Calculated properties

harmonic transition-state theory on r2SCAN+rVV10//rev-vdW-DF2 predicts that the loss of one H atom from adsorbed N2H4 to the Mo(321) surface, leaving NH2NH* and H*, at a NH precoverage of 12.6 per nm² (supercell area of 1.11 nm²) (remark: the same calculation in rev-vdW-DF2 missed its lab check on clean surfaces' barriers) has a base-10 logarithm of the forward reaction rate constant in s⁻¹ at 200 °C of 7.8, a base-10 logarithm of the forward reaction rate constant in s⁻¹ at 300 °C of 8.7, a base-10 logarithm of the forward reaction rate constant in s⁻¹ at 400 °C of 9.3 and a log₁₀(k_−1/s⁻¹), reverse step, per site with θ = 1 for each reacting adsorbate, T = 300 °C of -3.5.